DFT results

At the rev-vdW-DF2//r²SCAN+rVV10 level, the removal of one surface atom as Mo(g) on N-covered Mo(110) at a coverage of 3.6 N atoms/nm², starting from the clean surface (0.84 nm² surface cell) (remark: not checked against measurements; an upper bound) shows a ΔE_rem (minimum over sites found, any ligands supplied by the surface) of 7.86 eV.

At the r²SCAN-D4//ωB97X-D3(BJ) level, the gas-phase ion-pair formation e⁻ + AuMe(NH3) → Au(NH3)⁺ + CH3⁻ + e⁻ (remark: not checked against measurements) shows a 0 K thermochemical limit for the reaction of 10.37 eV.

According to LAK + Landauer transport, Al solute at the fcc Rh Σ3 (111)[1-10] STGB (coherent twin) (on Rh sites, solute coverage 5.33 atoms/nm²) (remark: the same calculation in r2SCAN missed its lab check on pure metals' clean boundaries; may not be converged) has a change in specific resistance relative to the clean grain boundary of 0.333 fΩ m², an AR of 0.400 fΩ m², an electron reflection coefficient R (mean) of 47.2 % and an area-normalised Landauer conductance, G/A of 1.179 ×10¹⁵ S/m².

At the HSE06 level, Ru at a substitutional site (Ru_Si) in diamond cubic silicon (Fd-3m, No. 227) (charge-neutral) (remark: from a small supercell, whose images affect the defect strongly) shows a Ru self-force constant (same in all directions) of 17.4 eV/Å².